Relaxed structures from a DFT study of interstitial Na at the Zn core of the 30° Shockley partial in ZnTe (F-43m)

They can include metastable forms and reference structures, such as a clean host or a free molecule. Learned potentials proposed many of the starting structures, and made any amorphous part.

The defect in the dipole's cell (NaTe288Zn288, charge +1), relaxed in r2SCAN:
577
Lattice="23.1802 -21.2111 1.0321 21.8721 21.2111 -1.1864 0 0 17.2967" pbc="T T T"
Te 11.877 10.103 -0.563
Zn 14.382 10.98 -0.451
Zn 29.393 11.088 -0.522
Te 29.391 13.703 -0.491
Te 16.926 6.585 -0.388
Zn 26.906 7.564 -0.376
Te 19.408 10.128 -0.381
Te 26.904 10.185 -0.423
Zn 21.901 11.024 -0.374
Te 14.412 13.653 -0.444
Te 21.919 13.668 -0.353
Zn 16.925 14.529 -0.367
Zn 24.416 14.574 -0.383
Te 29.528 3.178 -0.259
Te 24.45 6.624 -0.346
Zn 19.415 7.477 -0.348
Te 24.457 17.213 -0.312
Zn 19.504 18.09 -0.266
Te 22.047 3.082 -0.238
Zn 24.503 3.991 -0.238
Te 19.752 -0.457 -0.043
Te 27.246 -0.456 -0.044
Zn 14.73 0.343 0.001
Zn 22.198 0.447 -0.035
Te 24.944 -3.979 0.129
Zn 19.894 -3.101 0.114
Zn 29.751 0.479 0.089
Te 17.425 -3.984 0.172
Zn 27.439 -3.136 0.156
Te 30.059 -7.503 0.292
Te 32.587 -3.922 0.28
Te 15.01 -7.511 0.352
Zn 32.568 -6.628 0.377
Zn 12.472 -3.076 0.353
Zn 10.018 -6.62 0.589
Te 10 -4.019 0.641
Zn 35.131 -3.148 0.648
Te 40.163 -4.021 0.741
Zn 5.089 -3.086 0.809
Te 35.38 -0.455 0.939
Te 42.817 -0.462 0.9
Te 5.177 -0.441 0.929
Zn 2.733 0.458 1.028
Zn 40.364 0.454 0.957
Te 40.555 3.096 1.178
Zn 5.518 3.968 1.278
Zn 35.713 4.112 1.335
Te 35.685 6.718 1.406
Zn 33.212 0.749 1.544
Zn 8.108 7.453 1.486
Te 10.688 2.97 1.567
Te 33.197 3.302 1.609
Zn 30.661 7.606 1.62
Te 30.653 10.217 1.623
Zn 13.168 3.893 1.721
Te 13.151 6.567 1.675
Te 15.647 10.116 1.722
Zn 25.645 11.061 1.749
Zn 28.153 14.593 1.688
Te 20.696 6.61 1.823
Te 28.193 6.675 1.761
Zn 15.647 7.451 1.76
Zn 23.176 7.507 1.817
Te 23.162 10.147 1.785
Zn 18.147 11 1.777
Te 18.172 13.657 1.795
Te 25.657 13.692 1.769
Zn 20.676 14.549 1.815
Te 18.283 3.071 1.881
Te 25.777 3.094 1.921
Zn 20.755 3.965 1.91
Zn 28.199 4.059 1.889
Te 20.727 17.198 1.886
Zn 23.235 18.108 1.864
Zn 11.168 0.299 1.98
Te 23.504 -0.455 2.111
Zn 18.485 0.431 2.107
Zn 25.952 0.461 2.106
Te 16.045 -0.473 2.171
Te 31.032 -0.455 2.188
Te 26.154 -18.105 2.283
Zn 21.193 -17.21 2.31
Te 21.175 -3.979 2.281
Te 28.737 -3.976 2.346
Zn 16.165 -3.106 2.339
Zn 23.652 -3.105 2.275
Te 21.254 -14.565 2.389
Te 28.754 -14.581 2.407
Zn 23.764 -13.684 2.374
Te 23.778 -11.032 2.399
Zn 26.284 -10.167 2.42
Zn 18.79 -10.136 2.433
Te 18.755 -7.501 2.412
Te 26.272 -7.504 2.387
Zn 28.777 -6.656 2.439
Zn 21.242 -6.625 2.366
Zn 31.252 -3.166 2.402
Zn 16.32 -13.638 2.476
Te 31.302 -11.078 2.51
Te 16.294 -11.015 2.511
Zn 13.758 -6.641 2.53
Te 13.715 -4.027 2.482
Zn 33.809 -10.209 2.613
Te 33.824 -7.519 2.562
Zn 11.285 -10.131 2.679
Te 11.268 -7.519 2.722
Zn 36.344 -6.682 2.744
Te 36.395 -4.004 2.813
Zn 8.806 -3.097 2.847
Te 6.303 -3.994 2.946
Zn 38.934 -3.133 2.908
Te 8.857 -0.475 3.082
Te 39.097 -0.468 3.104
Zn 6.436 0.479 3.084
Zn 36.677 0.51 3.131
Zn 44.072 0.454 3.076
Te 1.475 -0.449 3.175
Te 6.776 3.106 3.445
Zn 39.367 4.021 3.356
Te 36.857 3.129 3.469
Zn 9.366 3.912 3.641
Zn 34.437 7.594 3.59
Te 9.353 6.583 3.673
Zn 31.893 4.147 3.789
Te 31.929 6.744 3.762
Zn 11.872 7.427 3.818
Te 11.882 10.112 3.764
Zn 29.391 11.086 3.8
Te 29.39 13.703 3.835
Te 14.506 3.047 3.939
Te 16.93 6.595 3.94
Zn 26.918 7.551 3.927
Te 19.408 10.131 3.944
Te 26.906 10.177 3.898
Zn 14.386 10.985 3.875
Zn 21.902 11.025 3.95
Te 14.415 13.656 3.88
Zn 24.416 14.576 3.942
Te 29.496 3.135 4.014
Zn 16.988 3.94 4.025
Te 24.45 6.629 3.979
Zn 19.419 7.481 3.979
Te 21.918 13.67 3.971
Zn 16.927 14.53 3.958
Te 24.456 17.215 4.01
Te 22.044 3.082 4.085
Zn 24.5 3.994 4.074
Zn 19.505 18.09 4.059
Te 12.351 -0.499 4.31
Te 19.775 -0.456 4.273
Te 27.241 -0.455 4.269
Zn 14.782 0.422 4.322
Zn 22.229 0.443 4.257
Zn 29.66 0.518 4.276
Te 24.94 -3.979 4.449
Zn 19.903 -3.098 4.436
Te 22.405 -18.11 4.463
Zn 24.928 -17.217 4.453
Te 24.999 -14.565 4.532
Te 22.504 -7.502 4.532
Zn 24.998 -6.636 4.537
Te 17.437 -3.99 4.499
Zn 27.428 -3.113 4.48
Te 17.526 -14.557 4.624
Zn 20.03 -13.67 4.56
Zn 27.521 -13.704 4.571
Te 20.03 -11.028 4.589
Te 27.54 -11.039 4.588
Zn 22.528 -10.152 4.56
Te 30.059 -7.512 4.616
Zn 17.495 -6.623 4.578
Te 32.589 -3.933 4.611
Zn 12.455 -3.105 4.635
Zn 30.057 -10.196 4.666
Zn 15.045 -10.14 4.687
Te 15.016 -7.519 4.681
Zn 32.567 -6.635 4.702
Te 12.542 -11.004 4.822
Zn 10.021 -6.637 4.908
Te 10.002 -4.029 4.98
Zn 35.13 -3.145 4.971
Te 40.164 -4.021 5.066
Zn 5.09 -3.088 5.127
Te 42.819 -0.463 5.227
Te 5.183 -0.442 5.237
Te 35.365 -0.452 5.263
Zn 2.738 0.459 5.344
Zn 40.366 0.454 5.282
Zn 10.04 0.298 5.406
Te 40.554 3.096 5.503
Zn 5.533 3.963 5.619
Zn 35.702 4.108 5.656
Te 35.682 6.714 5.728
Te 10.585 2.961 5.809
Zn 8.117 7.435 5.845
Zn 33.179 0.737 5.857
Te 33.188 3.294 5.925
Zn 30.656 7.604 5.938
Te 30.653 10.216 5.945
Te 13.126 6.515 6.001
Te 15.638 10.099 6.046
Zn 28.144 14.586 6.013
Zn 13.131 3.811 6.054
Te 20.699 6.61 6.147
Te 28.194 6.664 6.076
Zn 15.622 7.427 6.086
Zn 23.177 7.509 6.138
Te 23.16 10.147 6.11
Zn 18.139 10.992 6.102
Zn 25.646 11.051 6.068
Te 18.169 13.651 6.12
Te 25.651 13.683 6.092
Zn 20.674 14.547 6.139
Te 18.289 3.071 6.21
Te 25.782 3.092 6.234
Zn 20.759 3.966 6.232
Zn 28.218 4.041 6.161
Te 20.728 17.197 6.211
Zn 23.239 18.109 6.188
Te 23.501 -0.454 6.432
Te 30.979 -0.448 6.429
Zn 18.498 0.429 6.414
Zn 25.953 0.455 6.404
Te 16.055 -0.466 6.484
Te 26.163 -18.105 6.607
Zn 21.191 -17.209 6.634
Te 21.176 -3.979 6.607
Zn 16.154 -3.104 6.648
Zn 23.653 -3.101 6.594
Te 21.253 -14.565 6.713
Te 28.759 -14.586 6.738
Zn 23.763 -13.683 6.697
Te 23.777 -11.031 6.721
Zn 26.283 -10.165 6.742
Te 18.754 -7.501 6.739
Te 26.271 -7.504 6.708
Zn 21.241 -6.624 6.691
Te 28.734 -3.977 6.663
Zn 31.241 -3.137 6.715
Zn 16.318 -13.641 6.801
Te 31.304 -11.089 6.845
Te 16.294 -11.018 6.837
Zn 18.789 -10.137 6.758
Zn 28.775 -6.653 6.758
Zn 13.756 -6.624 6.843
Te 13.702 -4.011 6.798
Zn 33.807 -10.211 6.94
Te 33.827 -7.525 6.885
Zn 11.284 -10.127 7.002
Te 11.269 -7.515 7.05
Zn 36.344 -6.681 7.068
Te 36.396 -4.004 7.135
Zn 8.765 -3.06 7.15
Zn 38.934 -3.133 7.231
Te 6.285 -4.006 7.27
Te 39.095 -0.468 7.426
Zn 6.474 0.391 7.406
Zn 36.676 0.509 7.447
Zn 44.079 0.453 7.4
Te 8.868 -0.509 7.543
Te 1.484 -0.448 7.497
Zn 39.363 4.019 7.68
Te 6.761 3.053 7.782
Te 36.852 3.128 7.79
Zn 34.436 7.593 7.911
Zn 9.352 3.78 7.986
Te 9.361 6.502 8.015
Zn 31.892 4.145 8.1
Te 31.929 6.743 8.081
Zn 11.859 7.415 8.137
Te 11.876 10.103 8.087
Zn 29.39 11.084 8.121
Zn 26.921 7.545 8.237
Te 26.907 10.172 8.22
Zn 14.381 10.98 8.197
Te 14.412 13.653 8.204
Te 29.391 13.701 8.157
Te 14.49 3.008 8.266
Te 29.493 3.135 8.321
Zn 16.961 3.928 8.339
Te 16.926 6.586 8.261
Te 24.451 6.629 8.301
Zn 19.415 7.477 8.298
Te 19.407 10.128 8.268
Zn 21.901 11.024 8.273
Te 21.918 13.669 8.296
Zn 16.925 14.529 8.282
Zn 24.415 14.575 8.264
Te 24.456 17.214 8.336
Te 22.046 3.082 8.408
Zn 24.502 3.994 8.374
Zn 19.504 18.09 8.382
Te 12.334 -0.551 8.5
Zn 29.655 0.518 8.522
Te 19.765 -0.454 8.597
Te 27.238 -0.459 8.58
Zn 14.728 0.343 8.646
Zn 22.219 0.442 8.569
Te 22.406 -18.11 8.785
Zn 24.928 -17.218 8.773
Te 17.427 -3.983 8.819
Te 24.94 -3.981 8.771
Zn 19.896 -3.097 8.756
Zn 27.428 -3.117 8.795
Te 17.526 -14.558 8.948
Te 24.997 -14.566 8.855
Zn 20.03 -13.672 8.884
Zn 27.515 -13.7 8.892
Te 20.03 -11.03 8.913
Te 27.538 -11.036 8.91
Zn 22.529 -10.153 8.884
Te 22.505 -7.504 8.856
Te 30.058 -7.506 8.936
Zn 17.491 -6.617 8.901
Zn 24.999 -6.639 8.859
Te 32.592 -3.939 8.918
Zn 30.053 -10.185 8.984
Zn 15.042 -10.134 9.008
Te 15.01 -7.512 9
Zn 32.57 -6.639 9.021
Zn 12.472 -3.077 9
Te 12.542 -11.005 9.143
Zn 10.017 -6.621 9.236
Te 10 -4.02 9.289
Zn 35.13 -3.151 9.295
Te 40.163 -4.021 9.39
Zn 5.089 -3.086 9.457
Te 42.817 -0.462 9.549
Te 35.382 -0.457 9.587
Te 5.176 -0.441 9.577
Zn 40.363 0.453 9.605
Zn 2.732 0.458 9.677
Te 40.554 3.095 9.826
Zn 5.518 3.967 9.927
Zn 35.703 4.109 9.979
Te 35.681 6.715 10.051
Zn 8.107 7.453 10.135
Zn 33.208 0.749 10.164
Te 10.688 2.97 10.215
Te 33.184 3.299 10.247
Te 13.151 6.567 10.324
Zn 30.659 7.604 10.255
Te 30.653 10.214 10.268
Zn 28.154 14.593 10.333
Zn 13.168 3.894 10.369
Te 28.195 6.664 10.396
Zn 15.647 7.451 10.408
Te 15.647 10.116 10.371
Te 23.162 10.148 10.433
Zn 18.147 11 10.425
Zn 25.646 11.06 10.384
Te 18.172 13.657 10.444
Te 25.657 13.691 10.414
Te 18.283 3.072 10.529
Te 25.78 3.095 10.549
Zn 20.755 3.967 10.549
Zn 28.212 4.043 10.457
Te 20.696 6.611 10.471
Zn 23.176 7.508 10.457
Zn 20.676 14.55 10.463
Te 20.727 17.198 10.535
Zn 23.235 18.109 10.512
Zn 11.168 0.299 10.627
Te 23.495 -0.458 10.748
Te 31.017 -0.498 10.655
Zn 18.483 0.431 10.738
Zn 25.937 0.463 10.688
Te 16.043 -0.473 10.815
Te 26.154 -18.105 10.932
Te 21.173 -3.981 10.927
Zn 23.65 -3.108 10.911
Zn 21.192 -17.21 10.958
Te 21.254 -14.566 11.037
Zn 23.763 -13.686 11.022
Te 23.777 -11.033 11.046
Te 26.27 -7.508 11.032
Zn 21.24 -6.627 11.013
Te 28.735 -3.986 10.984
Zn 31.255 -3.194 11.04
Zn 16.165 -3.106 10.984
Te 28.754 -14.581 11.055
Zn 16.317 -13.64 11.123
Zn 26.283 -10.17 11.067
Zn 18.788 -10.138 11.08
Te 18.753 -7.502 11.059
Zn 28.776 -6.665 11.084
Te 13.715 -4.028 11.13
Te 31.302 -11.078 11.158
Te 16.292 -11.017 11.159
Te 33.824 -7.52 11.212
Zn 13.758 -6.641 11.176
Zn 33.809 -10.21 11.263
Zn 11.285 -10.133 11.325
Te 11.268 -7.521 11.37
Zn 36.344 -6.683 11.393
Te 36.395 -4.005 11.461
Zn 8.806 -3.097 11.494
Te 6.303 -3.994 11.594
Zn 38.934 -3.133 11.556
Te 8.858 -0.475 11.73
Zn 6.436 0.479 11.732
Zn 44.072 0.454 11.725
Te 39.096 -0.469 11.753
Te 1.474 -0.449 11.824
Zn 36.676 0.509 11.777
Zn 39.365 4.02 12.002
Te 6.776 3.107 12.093
Te 36.854 3.128 12.113
Zn 34.439 7.592 12.235
Zn 9.366 3.912 12.29
Te 9.353 6.584 12.322
Zn 31.909 4.143 12.432
Te 31.928 6.74 12.403
Te 11.881 10.114 12.414
Zn 29.394 11.088 12.442
Zn 11.872 7.428 12.468
Zn 26.909 7.563 12.536
Te 26.906 10.185 12.54
Zn 14.386 10.985 12.524
Te 14.415 13.656 12.53
Te 29.391 13.705 12.482
Te 14.506 3.047 12.588
Te 29.493 3.13 12.639
Te 16.93 6.595 12.588
Te 24.451 6.628 12.626
Zn 19.419 7.482 12.625
Te 19.409 10.131 12.593
Zn 21.902 11.026 12.597
Te 21.919 13.67 12.619
Zn 16.927 14.53 12.607
Zn 24.417 14.575 12.588
Zn 29.729 0.443 12.679
Te 22.047 3.087 12.733
Zn 16.987 3.941 12.671
Zn 24.504 3.995 12.686
Te 24.456 17.214 12.657
Zn 19.505 18.09 12.708
Te 19.756 -0.46 12.914
Te 27.223 -0.487 12.874
Zn 22.197 0.45 12.864
Te 12.352 -0.498 12.956
Zn 14.783 0.422 12.968
Te 22.405 -18.11 13.111
Zn 24.928 -17.218 13.101
Te 17.434 -3.992 13.147
Te 24.935 -3.987 13.093
Zn 27.434 -3.16 13.127
Zn 19.9 -3.103 13.079
Te 24.999 -14.565 13.181
Zn 20.029 -13.672 13.208
Zn 27.521 -13.704 13.219
Te 20.028 -11.03 13.237
Te 27.539 -11.04 13.236
Zn 22.527 -10.156 13.207
Te 22.502 -7.506 13.18
Zn 17.494 -6.626 13.225
Zn 24.997 -6.647 13.183
Te 17.525 -14.558 13.271
Zn 30.058 -10.199 13.314
Zn 15.044 -10.142 13.334
Te 15.014 -7.521 13.328
Te 30.06 -7.513 13.264
Te 32.587 -3.927 13.26
Zn 12.455 -3.104 13.282
Zn 32.567 -6.634 13.351
Te 12.541 -11.006 13.469
Zn 10.023 -6.636 13.555
Te 10.002 -4.028 13.627
Zn 35.132 -3.147 13.619
Te 40.164 -4.021 13.715
Zn 5.09 -3.088 13.775
Te 35.363 -0.453 13.913
Te 42.818 -0.463 13.876
Te 5.184 -0.442 13.885
Zn 40.365 0.454 13.931
Zn 2.738 0.459 13.993
Zn 10.041 0.299 14.053
Te 40.553 3.096 14.15
Zn 5.534 3.963 14.267
Zn 35.712 4.11 14.302
Te 35.682 6.715 14.376
Zn 33.181 0.737 14.502
Te 10.585 2.961 14.458
Zn 8.117 7.435 14.494
Te 33.194 3.294 14.571
Te 13.126 6.515 14.65
Zn 30.693 7.623 14.582
Te 30.659 10.23 14.593
Zn 13.131 3.811 14.703
Te 28.194 6.752 14.725
Zn 15.622 7.427 14.735
Te 15.639 10.099 14.695
Zn 25.645 11.053 14.714
Te 25.651 13.683 14.74
Zn 28.145 14.586 14.661
Zn 28.216 4.191 14.818
Te 20.699 6.61 14.796
Zn 23.177 7.509 14.786
Te 23.161 10.146 14.758
Zn 18.139 10.992 14.751
Te 18.17 13.65 14.769
Zn 20.675 14.547 14.788
Zn 23.239 18.108 14.836
Te 18.29 3.072 14.858
Te 25.781 3.087 14.885
Zn 20.758 3.967 14.881
Te 20.729 17.197 14.859
Zn 25.783 0.373 15.038
Na 28.407 1.348 14.991
Te 16.053 -0.465 15.133
Te 23.394 -0.5 15.079
Te 30.972 -0.44 15.08
Zn 18.495 0.431 15.064
Zn 23.645 -3.154 15.246
Te 26.163 -18.105 15.256
Zn 21.191 -17.21 15.282
Zn 23.762 -13.684 15.345
Zn 21.235 -6.639 15.34
Te 21.161 -3.995 15.256
Te 28.738 -3.983 15.315
Zn 16.154 -3.103 15.296
Te 21.253 -14.565 15.361
Te 28.76 -14.585 15.387
Zn 16.319 -13.642 15.449
Te 23.777 -11.032 15.37
Zn 26.282 -10.168 15.391
Zn 18.787 -10.142 15.406
Te 18.749 -7.507 15.387
Te 26.271 -7.505 15.356
Zn 28.777 -6.664 15.408
Te 13.702 -4.009 15.446
Zn 31.244 -3.144 15.37
Te 31.304 -11.088 15.494
Te 16.292 -11.02 15.485
Te 33.824 -7.518 15.536
Zn 13.758 -6.621 15.491
Zn 33.806 -10.207 15.589
Zn 11.292 -10.12 15.65
Te 11.271 -7.51 15.698
Zn 36.344 -6.681 15.717
Te 36.395 -4.003 15.785
Zn 8.766 -3.06 15.798
Te 6.285 -4.005 15.919
Zn 38.934 -3.132 15.88
Zn 44.079 0.453 16.048
Te 39.094 -0.468 16.075
Te 1.485 -0.449 16.145
Zn 6.475 0.39 16.054
Zn 36.675 0.511 16.098
Te 8.869 -0.509 16.191
Zn 39.366 4.02 16.328
Te 6.761 3.053 16.43
Te 36.855 3.13 16.439
Zn 9.352 3.779 16.635
Zn 34.446 7.599 16.562
Te 9.362 6.502 16.663
Te 31.935 6.755 16.735
Zn 31.945 4.162 16.753
Zn 11.86 7.416 16.785
Te 14.491 3.008 16.915
Zn 16.961 3.927 16.989
Te 12.335 -0.55 17.151
Te 22.406 -18.11 17.433
Zn 24.928 -17.218 17.421
Te 24.997 -14.565 17.503
Zn 20.031 -13.671 17.533
Zn 27.515 -13.699 17.54
Zn 22.53 -10.154 17.533
Te 22.506 -7.504 17.506
Zn 25.002 -6.641 17.511
Te 17.527 -14.558 17.597
Te 20.031 -11.03 17.562
Te 27.538 -11.035 17.559
Zn 30.053 -10.183 17.634
Zn 17.491 -6.618 17.551
Zn 15.046 -10.132 17.658
Te 12.545 -11 17.793
